First-principles data

Compound, Symmetry, System, Theory, Absorption coefficient α at λ = 1550 nm from the HSE06 band structure [per μm], HSE06 high-frequency dielectric constant in the independent-particle approximation
ZrSe2, P-3m1, wavelength: 1550, HSE06 with independent particles, 0, 10.87